{"formula": "platinum silicide", "sg": "I4/mcm, no. 140", "xc": "HSE06", "average DOS within approximately ±0.2 eV of the Fermi level [states/eV per atom]": 0.138}
{"formula": "AgLaSrSTe2", "sg": "Cmcm, no. 63", "xc": "HSEsol", "calculated largest energy gap near the Fermi level [eV]": 1.434, "calculated gap between the highest occupied and lowest unoccupied levels [eV]": 1.434}